crystal & symmetry & case & theory & remark & formation enthalpy [eV] \\
\hline
ordered Cd0.5Hg0.5Se & I-42d, #122 & neutral V_Cd center, 32-atom supercell, referenced to the pure elements & PBEsol & - & 2.86 \\
ordered ScP0.5As0.5 & P4/mmm, #123 & neutral As_P center, 32-atom supercell, referenced to the pure elements & PBEsol & - & 0.24 \\
Al2Ir2Mn2TaV & P-4m2, #115 & neutral Mn_Ta center, 32-atom supercell, referenced to the pure elements & r2SCAN+rVV10 & doubtful: it includes the strain energy of another functional's geometry & 1.76 \\
Ag2CaMg4 & P4_2/mnm, #136 & neutral N_i center, 28-atom supercell, referenced to the pure elements & AM05 & doubtful: it includes the strain energy of another functional's geometry & -0.51 \\
Ba3O9Sc2W & P-3m1, #164 & neutral V_O center (next to 1 W), 30-atom supercell, referenced to the pure elements & r²SCAN & - & 6.37 \\
Al4As5In4P3 & Cm, #8 & neutral As_P center (next to 3 Al and 1 In), 32-atom supercell, referenced to the pure elements & r²SCAN & - & 0.09 \\
CuLaNi4 & P-6m2, #187 & neutral La_i center, 36-atom supercell, referenced to the pure elements & r²SCAN & - & 3.77 \\
In3N2P & R3, #146 & neutral N_P center (site 2 of 2), 24-atom supercell, referenced to the pure elements & mBEEF & doubtful: it includes the strain energy of another functional's geometry & 0.04 \\
Cd2HgTe4Zn & Pmm2, #25 & neutral Cd_Zn center, 32-atom supercell, referenced to the pure elements & MS1 & doubtful: it includes the strain energy of another functional's geometry & -0.11 \\
Nb2IrRh & P4/mmm & neutral Nb-on-Ir antisite, 32-atom cell, from the pure elements & HSE06 & doubtful: it includes the strain energy of another functional's geometry & 1.61 \\
CoFe3 & I4/mmm, #139 & neutral V_Co center, 32-atom host supercell, Fe-rich regime & r²SCAN & - & 2.34 \\
In2Mg7 & P-31m, #162 & neutral Mg_In center, 27-atom host supercell, In-rich regime & r2SCAN-L & doubtful: it includes the strain energy of another functional's geometry & 0.05 \\
La2TaN3O & Immm & neutral Ta interstitial, 35-atom cell, from the pure elements & AM05 & doubtful: it includes the strain energy of another functional's geometry & 2.92 \\
NiPt7 & Fm-3m, #225 & neutral B_i center, 32-atom supercell, referenced to the pure elements & TM & doubtful: it includes the strain energy of another functional's geometry & -0.02 \\
In2RhY6 & P-62m, #189 & neutral In_Y center (14-fold site), 27-atom supercell, referenced to the pure elements & PET-OMAD-S (machine-learned potential) & - & -0.46 \\
GaIn6Sn2 & C2/m, #12 & neutral Ga_In center (next to 9 In and 2 Sn), 27-atom supercell, referenced to the pure elements & HSE06 & doubtful: it includes the strain energy of another functional's geometry & 0.19 \\
AuPd2RhSc4 & R-3m, #166 & neutral V_Rh center, 32-atom supercell, referenced to the pure elements & r²SCAN & - & 2.47 \\
LaNi10Sc & Pmmm, #47 & neutral La_Ni center (site 1 of 5), 24-atom supercell, referenced to the pure elements & PBEsol & - & 1.45 \\
VRuCoGa & P4mm & neutral Ru vacancy, 32-atom cell, from the pure elements & PBEsol & - & 1.66 \\
ClCsF6 & R-3, #148 & neutral F_i center, 24-atom supercell, referenced to the pure elements & PBEsol+D3 & doubtful: it includes the strain energy of another functional's geometry & 0.92 \\
Al3RhSn2Y3 & P31m, #157 & neutral Al_Y center, 27-atom supercell, referenced to the pure elements & PET-OMat-S (machine-learned potential) & - & 1.98 \\
AuCuSn3 & P-1, #2 & neutral Au_Cu center, 30-atom supercell, referenced to the pure elements & r²SCAN & doubtful: it includes the strain energy of another functional's geometry & -0.30 \\
Co3Cu3Te8 & R-3m, #166 & neutral Cu_Te center (next to 2 Co and 2 Cu), 28-atom supercell, referenced to the pure elements & LDA & doubtful: it includes the strain energy of another functional's geometry & 2.32 \\
CdMgO4Zn2 & I-42m, #121 & neutral V_Mg center, 32-atom supercell, referenced to the pure elements & SCAN & doubtful: it includes the strain energy of another functional's geometry & 8.85 \\